Li and Hf co-doped wurtzite GaN (2.08% and 4.17% of cation sites, respectively), stress-free, one quasi-random Ga45Hf2LiN48 cell, uniform polarization reversal through the layered hexagonal structure / DFT-LDA (remark: the same calculation in r2SCAN+rVV10 missed its lab check; real films switch at far lower fields) / intrinsic coercive field from the path's steepest slope (forward) 35.1 MV/cm / intrinsic coercive field from the path's steepest slope (backward) 35.0 MV/cm
a-SiO₂ (4.1 OH/nm²), band of the C-H stretch of CH3 bonded to C (one mode per cell) at the reacting site before the step (O)2Hf(NEtMe)2* + H2O → (O)2Hf(NEtMe)(OH)* + HNEtMe (earlier: Hf(NEtMe)4 binds at O-H and loses NEtMe as HNEtMe, then the grafted group loses NEtMe as HNEtMe to another O-H), 1.5 nm² cell / r2SCAN+rVV10 (remark: one small patch, and a learned potential made the glass) / mean length of the stretching bonds 1.095 Å / Cartesian force constant between the bond's two atoms (along the bond) 29.6 eV/Å²
near-interface V_Ga for SiO₂ on polar-face Al₀.₂₅Ga₀.₇₅N, 1.2 Å into the Al0.25Ga0.75N from interface 2, the N face, (000-1), of Al0.25Ga0.75N against SiO2, at a site bonded to 4 N / r²SCAN (remark: one site in one model; the defect moves or rebonds away from this site; not converged with the cell's size; an unsure charge correction; the same calculation in HSE06 missed its lab check) / transition level above valence band of Al0.25Ga0.75N (-2/-3) 1.83 eV
the reaction Al(C2H5)I2* → Al(C2H5)I* + I* on Al-terminated D023-ZrAl3(110) / r2SCAN+rVV10//rev-vdW-DF2 (remark: this method puts whole depositions too far uphill) / reaction energy (each species adsorbed separately) -0.26 eV
InGaZnO₄ [P2/m, No. 10], W_Ga center, Ga and Zn ordered in rows, charge +1, spin 1, about Cs symmetry, nucleus: Zn with 4 O at 1.95 to 2.03 Å, 3.24 Å from the atom with the most spin, mean of 2 alike / r2SCAN on HSE06 geometries (remark: the sign means little, as η is near 1) / quadrupole coupling eQVzz/h of ⁶⁷Zn 8.83 MHz
an O vacancy with added NH near the interface of amorphous HfO2 on monolayer WSe2, 2.0 Å into the amorphous HfO2 from interface 1 / r2SCAN+rVV10 (remark: one site in one model; shallow levels aren't counted) / stable charge across the gap of monolayer WSe2 0.00 e
amorphous mixed oxide of indium, gallium and zinc in the atomic proportions 10:1:1, O atom (bonded to 4 In; 3.33 Å from the defect) at interstitial H (charge +1; as a hydroxyl; nearest metals In at 2.7 Å, In at 2.7 Å, In at 2.9 Å, Zn at 3.1 Å and In at 3.1 Å) / LAK on r2SCAN geometries (remark: such values missed their lab check; a learned potential made the glass) / quadrupole coupling C_Q of ¹⁷O -1.55 MHz
antiferroelectric PbZrO₃, F_O center, on the 4g site with 2 Zr + 1 Pb neighbours at a mean 2.21 Å, with the pure elements as reservoirs / r2SCAN with HSE06 band edges (remark: not checked against measurements) / formation energy with Fermi level in mid gap -1.28 eV / most stable charge with Fermi level in mid gap 1 e
ZnO, N_O-Ga_Zn associate, charge +1, spin 1/2, about Cs symmetry, nucleus: Zn with 3 O at 1.93 to 1.94 Å and 1 N at 2.15 Å, 2.15 Å from the atom with the most spin / r2SCAN on HSE06 geometries / quadrupole coupling eQVzz/h of ⁶⁷Zn 32.6 MHz / net spin on the atom (in its Voronoi cell) 0.055 electrons
reaction SiH3Cl* → SiH3* + Cl* on Si-terminated PtSi(011) (axes b < a < c) precovered with 6.3 Cl per nm², 1.58 nm² cell / harmonic transition-state theory on RPBE//rev-vdW-DF2 (remark: the surface itself rearranges; the reactant is unbound in this method, so this means little) / log10 of the forward rate constant in s⁻¹ (200 °C) -18.1 / log10 of the forward rate constant in s⁻¹ (300 °C) -12.9 / log10 of the forward rate constant in s⁻¹ (400 °C) -9.3
bare Ru(101̄0) following hydrogen adsorption, 2.2 × 10¹⁴ cm⁻² H added, 0.92 nm² cell / r2SCAN+rVV10 (remark: its electronic state is in doubt; r2SCAN+rVV10's magnetism here may be an artefact) / number of broken back bonds in the cell 0
[Zr(C₅H₇O₂)₂(OH)₂] (solvent: water), distorted octahedral, singlet, ligand bound by 4 carbonyl O; ligand, in any protonation state: acetylacetonate / ωB97M-V/SMD//B3LYP-D4 with no outer waters / HOMO energy -9.049 eV / LUMO energy (may be a diffuse state) 0.263 eV / continuum solvation energy -69.7 kJ/mol / dipole moment 9.23 D